[PBEsol+DMFT] NiCuSn2 (space group P-3m1), In_Sn, 1 in 18: largest local d moment surviving at long times in the paramagnet = 0.049 Bohr magnetons, maximum short-time (τ = 0) d-shell moment = 0.947 Bohr magnetons
[GW (G0W0@PBEsol)] ordered MoS0.25Se0.25Te1.5 (space group Cm), neutral V_Te (site 5 of 6), 24-atom cell: computed widest gap in the density of states around E_F = 0.617 eV, computed electronic gap between occupied and empty levels = 0.617 eV
[MEAM (force field)] Pt5Cu4 (space group I4/mmm): V/N = 13.8 Å3/atom
[r²SCAN] (10-10)-oriented MgAg3Zn3 surface (space group P63/m), 13.0 Å film: surface energy per unit area = 0.99 J/m2
[r²SCAN] Sc3In2Te6 (space group C2/m), Bi substituting for In, 1 in 6: substitutional energy = 0.68 eV
[PET-OMat-S (machine-learned potential)] Y6NiIn2 (space group P-62m), Zr_Y (14-fold site), 1 in 18: substitutional energy = 0.26 eV
[HLE17] Lu5Si3 (space group P63/mcm), neutral V_Lu (8-fold site), 32-atom cell: density of states N(E) averaged over approximately E_F ± 0.4 eV = 0.360 states/eV per atom
[r²SCAN] ordered GeS0.125Se0.875 (space group Pm), I_Se (site 3 of 5), 1 in 14 (remark: doubtful: it includes the strain energy of another functional's geometry): substitutional energy = 1.30 eV
[HSE06+BSE] (1 0 0)-oriented BaMgBiH surface (space group P4/nmm), 4.7 Å film: ground-state direct-exciton binding energy = 0.691 eV, energy of the lowest optically active exciton = 0.921 eV
[GGA-PBEsol] (10-11)-oriented Co4Cu surface (space group R-3m), 4.2 Å film: magnetic moment per atom = 1.42 μB per atom
[GGA-PBEsol] Sc2MnNiO6 (space group P21/c), neutral Ni vacancy, 40-atom cell, from the pure elements (remark: not the ground state): defect formation energy = 1.49 eV
[MACE-MPA-0 (machine-learned potential)] K2HgSnTe4 (space group I-42m): V/N = 37.2 Å3/atom
[TM] MoN (space group P63/mmc): density of states N(E) averaged over approximately E_F ± 0.4 eV = 0.416 states/eV per atom
[LDA] Ba3InSe4Cl (space group I4/mcm), neutral V_Ba (9-fold site), 36-atom cell (remark: doubtful: the moment doesn't fit the electron count, so bands are partly filled on this k-mesh): computed widest gap in the density of states around E_F = 2.323 eV, computed electronic gap between occupied and empty levels = 0.000 eV
[r²SCAN] Hf6PdIn2 (space group P-62m): length of lattice vector a = 8.078 Å, c lattice constant = 3.396 Å
[GGA-PBEsol] Sn2BiSbSeS4 (space group Cm): Sn2BiSbSe5–Sn2BiSbS5 mixing energy (Cm endmembers as reference) = 0.203 meV/atom